| Compound | Symmetry | System | Theory | Surface energy σ [J m⁻²] |
|---|---|---|---|---|
| In5P4As | R-3m | (11-20) surface, 5.8 Å film | r²SCAN | 0.82 |
| Y2Cu2O5 (0 1 0) surface | #12 | 7.8 Å film | SevenNet-0 (machine-learned potential) | 1.00 |